[HSE] O-vacancy defect in low-density a-InGaZnO4 (4.75 g cm⁻³) (remark: a learned potential made the glass; not checked against measurements; the RPA puts such levels lower in energy): standard deviation over sites of the transition level (+2/0) = 0.44 eV, standard deviation over sites of the transition level (+2/0, after any downhill hop at each charge) = 0.31 eV, standard deviation over sites of the transition level (+2/0, with both charges kept at one site) = 0.39 eV